Calculated properties

The P-B pair (PSi–BSi) in α-quartz SiO2 (charge -1, spin 1/2, about C1 symmetry, nucleus: O with 1 P at 1.61 Å and 1 Si at 1.62 Å, 1.61 Å from the atom with the most spin, the higher in isotropic coupling's size of 2 such) was studied in r²SCAN on HSE06 geometries (remark: this charge is never the stable one; in a test radical the isotropic part was over 25% off the all-electron value), where its isotropic ¹⁷O HFCC equals -28.6 MHz and its anisotropic part b of the ¹⁷O hyperfine interaction (A∥ = a_iso + 2b) equals -4.59 MHz.